DFT results

We ran harmonic transition-state theory on rev-vdW-DF2 on Al(N(CH3)2)2(acac)* dissociation into Al(N(CH3)2)2* and acac* on Al/Ni-terminated NiAl(110) (acac: acetylacetonate) (remark: this method missed its lab check on barriers; the saddle has no imaginary mode on a rigid slab; the barrier may be too low, as DFT didn't follow the whole path; the saddle is mainly another motion than the bond's breaking) and found that its decadic logarithm of the forward rate coefficient in s⁻¹ at 200 °C is 1.1, its decadic logarithm of the forward rate coefficient in s⁻¹ at 300 °C is 3.3, its decadic logarithm of the forward rate coefficient in s⁻¹ at 400 °C is 4.8, its log10 of the backward rate constant in site⁻¹ s⁻¹ at 300 °C and unit coverages is 7.0 and its log10 of the reaction probability per incident gas molecule at 300 °C is -0.2.
When Ir(CH2CHCH2)3* + O* → Ir(CH2CHCH2)2(CH2CCH2)* + OH* on Ir(211) is calculated with harmonic transition-state theory on RPBE//rev-vdW-DF2 (remark: a much lower path may exist), the log10 of the forward rate constant in site⁻¹ s⁻¹ at 200 °C and unit coverages is -16.7, the log10 of the forward rate constant in site⁻¹ s⁻¹ at 300 °C and unit coverages is -11.5, the log10 of the forward rate constant in site⁻¹ s⁻¹ at 400 °C and unit coverages is -7.9 and the log10 of the backward rate constant in site⁻¹ s⁻¹ at 300 °C and unit coverages is -17.0.
When HCHO(a) → CH2(a) + O(a) on the Mo(110) facet is calculated with harmonic transition-state theory on RPBE//rev-vdW-DF2, the decadic logarithm of the forward rate coefficient in s⁻¹ at 200 °C is 9.1, the decadic logarithm of the forward rate coefficient in s⁻¹ at 300 °C is 9.9, the decadic logarithm of the forward rate coefficient in s⁻¹ at 400 °C is 10.4, the log10 of the backward rate constant in site⁻¹ s⁻¹ at 300 °C and unit coverages is -4.8 and the log10 of the reaction probability per incident gas molecule at 300 °C is 0.0.
When CH3CH(CH3)NC(CH3)NC(CH3)CH3* dissociation to CH3CH(CH3)NC(CH3)NC(CH2)CH3* + H* on Ni-terminated δ-Ni2Si(100) (cell axes ordered b < a < c) is calculated with harmonic transition-state theory on RPBE//rev-vdW-DF2, the decadic logarithm of the forward rate coefficient in s⁻¹ at 200 °C is 5.9, the decadic logarithm of the forward rate coefficient in s⁻¹ at 300 °C is 7.0, the decadic logarithm of the forward rate coefficient in s⁻¹ at 400 °C is 7.8, the log10 of the backward rate constant in site⁻¹ s⁻¹ at 300 °C and unit coverages is 8.0 and the log10 of the reaction probability per incident gas molecule at 300 °C is -8.2.
We ran harmonic transition-state theory on r2SCAN+rVV10//rev-vdW-DF2 on the reaction C2H4* → 2 CH2* on Al/Sc-terminated Al3Sc(111) (remark: the same calculation in rev-vdW-DF2 missed its lab check on barriers) and found that its decadic logarithm of the forward rate coefficient in s⁻¹ at 200 °C is -0.4, its decadic logarithm of the forward rate coefficient in s⁻¹ at 300 °C is 2.1, its decadic logarithm of the forward rate coefficient in s⁻¹ at 400 °C is 3.9, its log10 of the backward rate constant in site⁻¹ s⁻¹ at 300 °C and unit coverages is -4.2 and its log10 of the reaction probability per incident gas molecule at 300 °C is -4.8.
We ran harmonic transition-state theory on RPBE//rev-vdW-DF2 on Ru(CH2CHCH2)2* + O* → Ru(CH2CHCH2)* + CH2CHCH2O* on Ru(0001) (remark: the path may rise further; a lower path, on which other bonds change too, may exist; the barrier may be far too high, as the path may not begin at the reactant's lowest pose; only an estimate, as no saddle converged) and found that its log10 of the forward rate constant in site⁻¹ s⁻¹ at 200 °C and unit coverages is -1.5, its log10 of the forward rate constant in site⁻¹ s⁻¹ at 300 °C and unit coverages is 1.2, its log10 of the forward rate constant in site⁻¹ s⁻¹ at 400 °C and unit coverages is 3.1 and its log10 of the backward rate constant in site⁻¹ s⁻¹ at 300 °C and unit coverages is 3.8.
We ran harmonic transition-state theory on optB88-vdW//rev-vdW-DF2 on CH3CH2CHC(a) → CH2CH2CHC(a) + H(a) on the Rh(211) facet (remark: the same calculation in rev-vdW-DF2 missed its lab check on barriers) and found that its decadic logarithm of the forward rate coefficient in s⁻¹ at 200 °C is 6.5, its decadic logarithm of the forward rate coefficient in s⁻¹ at 300 °C is 7.5, its decadic logarithm of the forward rate coefficient in s⁻¹ at 400 °C is 8.2 and its log10 of the backward rate constant in site⁻¹ s⁻¹ at 300 °C and unit coverages is 7.0.
We ran harmonic transition-state theory on optB88-vdW//rev-vdW-DF2 on the reaction Mo(NH3)(Cp)* → Mo(NH3)* + (Cp)* on Mo/N-terminated β-Mo2N(001) (remark: the same calculation in rev-vdW-DF2 missed its lab check on barriers; DFT didn't follow the whole path) and found that its decadic logarithm of the forward rate coefficient in s⁻¹ at 200 °C is 4.4, its decadic logarithm of the forward rate coefficient in s⁻¹ at 300 °C is 5.8, its decadic logarithm of the forward rate coefficient in s⁻¹ at 400 °C is 6.8 and its log10 of the backward rate constant in site⁻¹ s⁻¹ at 300 °C and unit coverages is 4.8.
When the reaction SiI3N(CH3)2* → N(CH3)2* + SiI3* on Si-terminated NbSi2(10-12) is calculated with harmonic transition-state theory on optB88-vdW//rev-vdW-DF2 (remark: the same calculation in rev-vdW-DF2 missed its lab check on barriers; only an estimate, as no saddle converged; further bonds break past the saddle), the decadic logarithm of the forward rate coefficient in s⁻¹ at 200 °C is 12.5, the decadic logarithm of the forward rate coefficient in s⁻¹ at 300 °C is 12.6, the decadic logarithm of the forward rate coefficient in s⁻¹ at 400 °C is 12.7, the log10 of the backward rate constant in site⁻¹ s⁻¹ at 300 °C and unit coverages is 1.5 and the log10 of the reaction probability per incident gas molecule at 300 °C is 0.0.
We ran harmonic transition-state theory on optB88-vdW//rev-vdW-DF2 on the SiH3Cl(a) → SiH3(a) + Cl(a) step on the C49-TiSi2(021) slab terminated by Si (bulk cell with a < c < b) (remark: the same calculation in rev-vdW-DF2 missed its lab check on barriers; further bonds break past the saddle) and found that its decadic logarithm of the forward rate coefficient in s⁻¹ at 200 °C is 11.1, its decadic logarithm of the forward rate coefficient in s⁻¹ at 300 °C is 11.2, its decadic logarithm of the forward rate coefficient in s⁻¹ at 400 °C is 11.4, its log10 of the backward rate constant in site⁻¹ s⁻¹ at 300 °C and unit coverages is 1.1 and its log10 of the reaction probability per incident gas molecule at 300 °C is -1.6.
When the dissociation of adsorbed SiH3SiH2SiH2 into adsorbed SiH2SiH2 and SiH3 on the Si-terminated NiSi2(111) surface is calculated with harmonic transition-state theory on rev-vdW-DF2 (remark: this method missed its lab check on barriers), the decadic logarithm of the forward rate coefficient in s⁻¹ at 200 °C is 3.5, the decadic logarithm of the forward rate coefficient in s⁻¹ at 300 °C is 5.0, the decadic logarithm of the forward rate coefficient in s⁻¹ at 400 °C is 6.1 and the log10 of the backward rate constant in site⁻¹ s⁻¹ at 300 °C and unit coverages is -2.4.
We ran harmonic transition-state theory on rev-vdW-DF2 on the reaction of adsorbed HfCl4 with adsorbed H to form adsorbed HfCl3 and HCl on the Si-terminated (210) surface of HfSi (lattice constants b < c < a) (remark: this method missed its lab check on barriers; a reactant or product has no intact minimum) and found that its log10 of the forward rate constant in site⁻¹ s⁻¹ at 200 °C and unit coverages is -8.0, its log10 of the forward rate constant in site⁻¹ s⁻¹ at 300 °C and unit coverages is -4.1 and its log10 of the forward rate constant in site⁻¹ s⁻¹ at 400 °C and unit coverages is -1.4.
When the reaction AlH(CH3)2F* + IrF5* → Ir(CH3)F5* + AlH(CH3)F* on Al/Ir-terminated IrAl(110) is calculated with harmonic transition-state theory on optB88-vdW//rev-vdW-DF2 (remark: the same calculation in rev-vdW-DF2 missed its lab check on barriers; a bond is so stretched that an adsorbate may be little more than its pieces; the barrier may be far too high, as the path may not begin at the reactant's lowest pose; only an estimate, as no saddle converged), the log10 of the forward rate constant in site⁻¹ s⁻¹ at 200 °C and unit coverages is -6.6, the log10 of the forward rate constant in site⁻¹ s⁻¹ at 300 °C and unit coverages is -3.0, the log10 of the forward rate constant in site⁻¹ s⁻¹ at 400 °C and unit coverages is -0.4 and the log10 of the backward rate constant in site⁻¹ s⁻¹ at 300 °C and unit coverages is 3.5.
We ran harmonic transition-state theory on optB88-vdW//rev-vdW-DF2 on the dissociation step *CH2NH → *CH2 + *NH on the (110) facet of W (remark: the same calculation in rev-vdW-DF2 missed its lab check on barriers) and found that its decadic logarithm of the forward rate coefficient in s⁻¹ at 200 °C is 6.8, its decadic logarithm of the forward rate coefficient in s⁻¹ at 300 °C is 7.9, its decadic logarithm of the forward rate coefficient in s⁻¹ at 400 °C is 8.7, its log10 of the backward rate constant in site⁻¹ s⁻¹ at 300 °C and unit coverages is -3.2 and its log10 of the reaction probability per incident gas molecule at 300 °C is 0.0.
When acac* + NH3* → Hacac* + NH2* on Cu(111) (Hacac: acetylacetone (enol), acac: acetylacetonate) is calculated with harmonic transition-state theory on r2SCAN+rVV10//rev-vdW-DF2 (remark: the same calculation in rev-vdW-DF2 missed its lab check on barriers; a lower minimum lies just before the saddle), the log10 of the forward rate constant in site⁻¹ s⁻¹ at 200 °C and unit coverages is 2.8, the log10 of the forward rate constant in site⁻¹ s⁻¹ at 300 °C and unit coverages is 4.4 and the log10 of the forward rate constant in site⁻¹ s⁻¹ at 400 °C and unit coverages is 5.5.
We ran harmonic transition-state theory on optB88-vdW//rev-vdW-DF2 on SiCl4* → SiCl3* + Cl* on Ni/Si-terminated NiSi(111) (remark: the same calculation in rev-vdW-DF2 missed its lab check on barriers) and found that its decadic logarithm of the forward rate coefficient in s⁻¹ at 200 °C is 6.6, its decadic logarithm of the forward rate coefficient in s⁻¹ at 300 °C is 7.6, its decadic logarithm of the forward rate coefficient in s⁻¹ at 400 °C is 8.3, its log10 of the backward rate constant in site⁻¹ s⁻¹ at 300 °C and unit coverages is -5.7 and its log10 of the reaction probability per incident gas molecule at 300 °C is -3.9.